First-principles data

crystal	symmetry	system	theory	remark	result
h-BN	P6₃/mmc, hexagonal	hydrogen interstitial neighboring magnesium substituting for boron, at the measured lattice, charge -1, spin 1/2, about Cs symmetry, nucleus: N with 3 B at 1.43 to 1.48 Å, 1.48 Å from the atom with the most spin, mean of 2 alike	r²SCAN on HSE06 geometries	this charge is never the stable one; in a test radical the isotropic part was over 25% off the all-electron value	isotropic ¹⁴N hfcc 12.5 MHz; ¹⁴N dipolar HFCC A_dip (A∥ = A_iso + 2A_dip) 2.00 MHz
wurtzite AlN	-	silicon substituting for aluminum neighboring beryllium substituting for aluminum, charge +1, spin 1/2, about Cs symmetry, nucleus: N with 4 Al at 1.89 Å, 2.89 Å from the atom with the most spin	r²SCAN on HSE06 geometries	in a test radical the isotropic part was over 25% off the all-electron value	isotropic ¹⁴N hfcc 4.55 MHz; ¹⁴N dipolar HFCC A_dip (A∥ = A_iso + 2A_dip) 2.88 MHz
wurtzite GaN	P6₃mc, hexagonal	lithium substituting for gallium neighboring iron substituting for gallium, charge 0, spin 5/2, about C1 symmetry, nucleus: N with 3 Ga at 1.94 to 1.96 Å and 1 Li at 2.30 Å, 3.84 Å from the atom with the most spin	HSE06	the ground state is unsure; may be spin-contaminated	isotropic ¹⁴N hfcc 5.40 MHz; ¹⁴N dipolar HFCC A_dip (A∥ = A_iso + 2A_dip) 7.24 MHz; ¹⁴N nuclear quadrupole coupling constant 4.43 MHz; electric field gradient asymmetry parameter 0.04; site spin magnetisation (Voronoi-cell integration) 0.781 electrons; spin-up minus spin-down s occupation in the atom's PAW sphere 0.020 electrons